compound, space group, case, method, remark, result
hexagonal perovskite Ba3CaRu2O9, -, "neutral Ru_i, cell size N_atoms = 30", HSE06, not the ground state, calculated widest gap near the Fermi level 1.458 eV; calculated gap between filled and empty levels 1.458 eV; net spin moment of the cell 8 μB; largest spin moment on one atom 1.581 μB
triclinic Nb-Ru-Ni-Al compound Nb2Ru3Ni3Al4, P1, "neutral V_Al (next to 5 Al, 1 Nb, 4 Ni and 4 Ru), cell size N_atoms = 36", HSE06, -, density of states within about 0.4 eV of the Fermi level 0.321 states/eV per atom
CsRbTeSe, P3m1, "neutral Se vacancy, 36-atom cell", HSE06, -, calculated widest gap near the Fermi level 1.539 eV; calculated gap between filled and empty levels 1.539 eV
Ta5Pd, P4/mmm, -, EAM (force field), -, volume 18 Å³/atom
Hf6RuS, P-1, -, PET-OMat-S (machine-learned potential), -, volume 20 Å³/atom
IrNiGe2, Pmc21, -, optB86b-vdW, -, density of states within about 0.2 eV of the Fermi level 0.317 states/eV per atom
cubic sodium lithium rhodium hydride Na2LiRhH6, Fm-3m, "Mg_Li, 1/4 substitution", HSE06, doubtful, net spin moment of the cell 0.000 μB; largest spin moment on one atom 0.000 μB
tetragonal Au-Cu-Zn compound Au12Cu3Zn, P4/mmm, "In_Au (site 3 of 5), 4.17% In doping", r2SCAN-L, doubtful, density of states within about 0.4 eV of the Fermi level 0.288 states/eV per atom
monoclinic hafnium zirconium ruthenium silicide HfZrRuSi2, C2/m, -, MACE-MPA-0 (machine-learned potential), -, volume 17 Å³/atom
tetragonal magnesium yttrium telluride MgY4Te5, I4/m, -, r2SCAN, -, energy of formation -1.4 eV/atom
tetragonal Ru-Co-Cu-Al compound Ru2CoCuAl2(110) surface, P4/mmm, 6.1 Å thick, r2SCAN, doubtful, work function 4.9 eV
wolframite-type ScTaO4, P2/c, "Al_Sc, 1/4 substitution", MACE-MPA-0+D3(BJ) (machine-learned potential), -, substitution energy 2.0 eV